First-principles data

* Si monovacancy near the interface between SiO2 and Si(111), 3.8 Å into the Si from interface 2, at a site bonded to 4 Si, Fermi level at the VBM of Si, against Si: HISS (remark: one site in one model; not checked against measurements) defect formation energy E_f for q = -2 7.10 eV
* SiHCl2/PtSi(011) (b < a < c setting, Si-terminated) with 6.3 Cl/nm² preadsorbed, 1.58 nm² cell: r2SCAN+rVV10//rev-vdW-DF2 (remark: the same calculation in rev-vdW-DF2 missed its lab check on clean surfaces) ΔE_form with HCl, SiH4 and H2 gases as the energy reference -1.86 eV, E_ads − E_ads(clean surface), positive if weaker 0.99 eV
* interstitial O in amorphous In-Ga-Zn oxide (In:Ga:Zn = 2:1:3), at a site where it rests at charge 0 as a peroxide ion, with O bonded to Zn at 2.01 Å, Ga at 2.13 Å, Zn at 2.39 Å, and O bonded to Zn at 1.98 Å, Zn at 2.09 Å, In at 2.50 Å, Fermi level at the conduction band minimum, against ½O2: HSE06 (relaxed in HSE06) (remark: a learned potential made the glass; not checked against measurements, and a related check on crystals missed; one site in one model) E^f (q = 0) 0.59 eV, E^f (q = -1) 0.49 eV
* C_i near the SiO2/4H-SiC(1-100) interface, 0.9 Å into the 4H-SiC from interface 1, bonded to 3 C at charge +2, bonded to 3 C + 1 Si at charge -2, Fermi level at the VBM of 4H-SiC, against graphite: r2SCAN (remark: one site in one model; includes a wider rearrangement of the stack; the defect moves or rebonds away from this site; not checked against measurements) defect formation energy E_f for q = +1 1.98 eV, defect formation energy E_f for q = 0 3.21 eV, defect formation energy E_f for q = -1 5.70 eV, defect formation energy E_f for q = -2 8.73 eV
* an In vacancy near the interface of Al2O3 on In-terminated InP(001), 9.4 Å into the InP from interface 2, the lower cation-terminated (001) face of InP against Al2O3, at a site bonded to 4 P, Fermi level at the VBM of InP, against tetragonal In: HISS (remark: one site in one model; the defect moves or rebonds away from this site; a hybrid's energy for a metal is a doubtful reference; not checked against measurements) defect formation energy E_f for q = +1 3.05 eV, defect formation energy E_f for q = 0 4.52 eV, defect formation energy E_f for q = -1 6.08 eV
* OOH* on Ir(111) with C5H5 preadsorbed at 1.9 nm⁻², 1.61 nm² cell: r2SCAN+rVV10//rev-vdW-DF2 (remark: the same calculation in rev-vdW-DF2 missed its lab check on clean surfaces; an adsorbed state may be short-lived; the layer has a lower arrangement that the search missed) E_form using H2O gas and H2 gas as references 3.04 eV
* atomic O adsorbed on Rh(211) precovered with 5.6 C per nm², 1.07 nm² cell: r2SCAN+rVV10//rev-vdW-DF2 (remark: the same calculation in rev-vdW-DF2 missed its lab check on clean surfaces; the surface itself rearranges; the layer has a lower arrangement that the search missed; the slab's lower magnetic state isn't used) E_form using H2O gas and H2 gas as references 0.16 eV, E_ads − E_ads(clean surface), positive if weaker 0.05 eV
* near-interface arsenic vacancy in the Al2O3/In-terminated InAs(001) stack, 2.0 Å into the InAs from interface 1, the upper cation-terminated (001) face of InAs against Al2O3, at a site bonded to 4 In, Fermi level at the VBM of InAs, against grey As: HSE06 (remark: one site in one model; includes a wider rearrangement of the stack; the defect moves or rebonds away from this site; a charge may be bound only by the small cell; not checked against measurements) defect formation energy E_f for q = 0 1.86 eV
* interstitial hydrogen close to the interface between pseudomorphic Al0.5Ga0.5N and GaN(0001), 2.7 Å into the GaN from interface 1, the Ga face, (0001), of GaN against Al0.5Ga0.5N, bonded to 1 N at charge +1, bonded to 3 Ga at charge -1, Fermi level at the VBM of GaN, against H2 molecules: HSE06 (remark: one site in one model; its depth differs with its charge; not checked against measurements) defect formation energy E_f for q = +1 -0.76 eV
* SiH2I adsorbed on the Si-terminated (011) surface of MnP-type RhSi (axes b < a < c) with 20.2 Rh per nm² adsorbed beforehand, 1.58 nm² cell: r2SCAN+rVV10//rev-vdW-DF2 (remark: the same calculation in rev-vdW-DF2 missed its lab check on clean surfaces; an adsorbed state may be short-lived) ΔE_form with SiH4, HI and H2 gases as the energy reference -4.31 eV, E_ads − E_ads(clean surface), positive if weaker -1.83 eV
* nitrogen vacancy near the SiO2/GaN(1-100) interface, 3.3 Å into the GaN from interface 1, at a site bonded to 4 Ga, Fermi level at the VBM of GaN, against N2 molecules: HSE06 (remark: one site in one model; not checked against measurements) defect formation energy E_f for q = +3 -0.67 eV, defect formation energy E_f for q = +2 -0.05 eV, defect formation energy E_f for q = +1 0.49 eV, defect formation energy E_f for q = 0 3.52 eV, defect formation energy E_f for q = -1 6.57 eV
* Ni(CH3N(CH2)CH2CH2N(CH3)CH3) adsorbed on Al-terminated Ni2Al3(10-11): r2SCAN+rVV10//rev-vdW-DF2 (remark: the same calculation in rev-vdW-DF2 missed its lab check) formation energy relative to Ni(s), CH4(g), NH3(g) and H2(g) 4.72 eV
* a Ge vacancy near the interface of GeO2 on Ge(001), 3.5 Å into the Ge from interface 1, at a site bonded to 4 Ge, Fermi level at the VBM of Ge, against Ge: HSE06 (remark: one site in one model; not converged with the cell's size; not checked against measurements) defect formation energy E_f for q = +1 3.65 eV, defect formation energy E_f for q = -2 3.45 eV
* SiH2CH3 on CH3O-covered, Si-terminated NbSi2(10-12) (CH3O coverage 7.8 nm⁻²), 1.53 nm² cell: RPBE//rev-vdW-DF2 (remark: the same calculation in rev-vdW-DF2 missed its lab check on clean surfaces; the surface itself rearranges; an adsorbed state may be short-lived) ΔE_form with CH4, SiH4 and H2 gases as the energy reference 1.88 eV, E_ads − E_ads(clean surface), positive if weaker 1.96 eV
* ZnI adsorbed on Cu(111): RPBE//rev-vdW-DF2 (remark: the same calculation in rev-vdW-DF2 missed its lab check; an adsorbate has partly split; some starts fell apart, so it may be short-lived) formation energy relative to Zn(s), HI(g) and H2(g) -1.10 eV
* atomic H on CH3-precovered (7.5 nm⁻²) Al/Ni-terminated NiAl(110), 0.94 nm² cell: r2SCAN+rVV10//rev-vdW-DF2 (remark: the same calculation in rev-vdW-DF2 missed its lab check on clean surfaces; the layer rearranges into a lower form than its reference) formation energy E_f with respect to gaseous H2 -0.49 eV, E_ads − E_ads(clean surface), positive if weaker -0.04 eV
* Hf(HCl)Cp2NCl adsorbed on Hf/N-terminated HfN(100): r2SCAN+rVV10//rev-vdW-DF2 (remark: the same calculation in rev-vdW-DF2 missed its lab check; some starts fell apart, so it may be short-lived) formation energy E_f with respect to solid hafnium and gaseous CH4, HCl, NH3 and H2 6.70 eV
* CCCC(CF3)O adsorbed on Al/Cu-terminated θ-CuAl2(101): r2SCAN+rVV10//rev-vdW-DF2 (remark: the same calculation in rev-vdW-DF2 missed its lab check; the surface itself rearranges) formation energy (gas-phase reference states: CH4, H2O, HF, H2) 9.44 eV
* N on Si's site near the interface of pseudomorphic Si0.75Ge0.25 on Si(001), 0.3 Å into the Si from interface 1, at a site bonded to 4 Si, Fermi level at the VBM of Si0.75Ge0.25, against N2 molecules and Si: HSE06 (remark: one site in one model; not checked against measurements) defect formation energy E_f for q = +1 1.53 eV, defect formation energy E_f for q = 0 1.66 eV, defect formation energy E_f for q = -1 2.27 eV
* CH3C(C)NC(CH2)NC(CH2)CH2 adsorbate on Al/Cu-terminated η2-CuAl(001) slab (axes b < c < a): r2SCAN+rVV10//rev-vdW-DF2 (remark: the same calculation in rev-vdW-DF2 missed its lab check) ΔE_form with CH4, NH3 and H2 gases as the energy reference 9.78 eV
* interstitial F in amorphous In-Ga-Zn oxide (In:Ga:Zn = 1:4:1), at a site where it rests at charge -1 as a fluoride ion, with F bonded to Ga at 1.88 Å, In at 2.18 Å, Fermi level at the conduction band minimum, against ½F2: HSE06 (remark: a learned potential made the glass; not checked against measurements; one site in one model) E^f (q = -1) -3.85 eV
* H/IrAl(110) (Al/Ir termination, Cl precoverage 8.8 nm⁻²), 1.02 nm² cell: optB88-vdW//rev-vdW-DF2 (remark: the same calculation in rev-vdW-DF2 missed its lab check on clean surfaces; the surface itself rearranges) formation energy E_f with respect to gaseous H2 -0.11 eV, E_ads − E_ads(clean surface), positive if weaker 0.47 eV
* SiH3 adsorbed on the PF3-precovered (4.3 nm⁻²), Co/Si-terminated CoSi(100) surface, 1.17 nm² cell: RPBE//rev-vdW-DF2 (remark: the same calculation in rev-vdW-DF2 missed its lab check on clean surfaces) E_form using SiH4 gas and H2 gas as references -0.03 eV, E_ads − E_ads(clean surface), positive if weaker 0.62 eV
* SiClI–NiSi(010) adsorption system (nickel/silicon surface termination, Miller indices in the b < a < c setting): rev-vdW-DF2 (remark: this method missed its lab check) formation energy (gas-phase reference states: HCl, SiH4, HI, H2) -3.07 eV